Computed values

We ran PET-MAD-S 1.6 (machine-learned potential) on NaGeF2Br (P21/m) and found that its mean atomic volume is 19 Å³ per atom.
When tin at the titanium position (Sn_Ti) (7-fold site) in Ti3B4 (titanium boride) (C2/m) (1 in every 15 substituted) is calculated with HSE, the average DOS within approximately ±0.4 eV of the Fermi level is 0.218 states/eV per atom.
When a neutral nitrogen monovacancy (V_N) (site 2 of 2) in Y3Zr2N4 (yttrium zirconium nitride) (P-3m1) (cell size N_atoms = 36) is calculated with r²SCAN, the average outward relaxation of the first-neighbor shell around the defect is 0.066 Å and the largest displacement of a host atom is 0.078 Å.
We ran r²SCAN on a neutral oxygen monovacancy (V_O) (3-fold site) in NaAgN2O4 (Fdd2) (cell size N_atoms = 32) and found that its total magnetization of the cell is 2 μB.
When arsenic at the tellurium position (As_Te) in CsNaHgTe2 (cesium sodium mercury telluride) (C2/m) (1 in every 12 substituted) is calculated with BLYP, the theoretical energy gap between occupied and unoccupied states is 0.176 eV.
We ran r2SCAN+SOC on the (10-10) surface of Sc4Au3Ge (R-3m) (5.5 Å film) (remark: doubtful: it includes the strain energy of another functional's geometry) and found that its E_surf is 1.2 J/m².
When oxygen at the nitrogen position (O_N) in La3AlN (lanthanum aluminum nitride) (R-3m) (1 in every 7 substituted) is calculated with HSE, the substitutional energy is -3.0 eV.
We ran r2SCAN+SOC on tin at the indium position (Sn_In) (site 1 of 3) in intermetallic Y2PdIn8 (P4/mmm) (1 in every 24 substituted) (remark: doubtful: it includes the strain energy of another functional's geometry) and found that its substitutional energy is 0.1 eV.